First-principles data

According to PBEsol on HSE06 geometries, an Ag_Si center in diamond cubic Si (#227) (charge -1, spin 1, about C3v symmetry, nucleus: Si with 4 Si at 2.36 Å, 5.94 Å from the atom with the most spin, mean of 6 alike) (remark: the ground state is unsure) has a Voronoi spin population of the atom of 0.034 electrons.